Simulation summary

compound & symmetry & system & functional & remark & surface energy [J/m²] \\
\hline
(010)-oriented Ca$_{12}$Mg$_{6}$Sb$_{4}$As$_{2}$S$_{9}$ surface & C2/m & - & r²SCAN+rVV10 & - & 0.82 \\
(111)-oriented Ni$_{5}$Pt$_{3}$ surface & Cmmm & - & r²SCAN & - & 2.05 \\
LiNd3SiS7 & P63 & (20-21) surface & r²SCAN & - & 0.72 \\
(01-1)-oriented Ag$_{15}$CuCd$_{8}$Ge$_{8}$Se$_{32}$ surface & P1 & - & r²SCAN & - & 0.33 \\
Ca2MgScAlSiO8 & P21/m & (001) surface & r²SCAN & - & 1.10 \\
(301)-oriented NaAlGeO$_{4}$ surface & I-4 & - & r²SCAN & may be polar & 1.28 \\
(-112)-oriented (C$_{3}$AsN$_{3}$BrF$_{7}$)(C$_{3}$AsN$_{3}$F$_{8}$)$_{3}$ surface & P1 & - & r²SCAN+rVV10 & - & 0.12 \\
(120)-oriented Ni$_{12}$Cu$_{2}$Al$_{13}$Ge$_{2}$ surface & P4/m & nonmagnetic calculation & r²SCAN & - & 1.57 \\
(11-23)-oriented ScHfVAl$_{3}$ surface & R3m & - & r²SCAN & - & 1.82 \\
(111)-oriented LaYS$_{3}$ surface & Ibca & - & r²SCAN & - & 0.51 \\
(112)-oriented Zr$_{30}$Ag$_{5}$In$_{12}$Ga surface & I422 & - & r²SCAN & - & 1.61 \\
(013)-oriented HfCuSi surface & Pnma & - & r²SCAN & - & 2.07 \\